First-principles data

compound  symmetry  theory  result
orthorhombic SrLuCo4Ge4  Cmmm  HSEsol  density of states N(E) averaged over approximately EF ± 0.4 eV 0.261 states/eV per atom; polycrystalline shear modulus in the Voigt-Reuss-Hill approximation 88.51 GPa; VRH Young's modulus 216.7 GPa; highest Γ-point phonon frequency of the simulation cell 322.2 cm-1; mixing energy relative to LuCo2Ge2 and SrCo2Ge2 in the I4/mmm structure 26.97 meV/atom; VRH Poisson's ratio 0.224
triclinic Ta10MoW  P-1  DFT (LDA)  density of states N(E) averaged over approximately EF ± 0.4 eV 1.109 states/eV per atom
monoclinic Y2GaSi2  C2/m  DFT (LDA)  density of states N(E) averaged over approximately EF ± 0.4 eV 0.472 states/eV per atom
rock-salt HgO  Fm-3m  DFT-PBEsol  density of states N(E) averaged over approximately EF ± 0.4 eV 0.365 states/eV per atom; highest Γ-point phonon frequency of the simulation cell 308.1 cm-1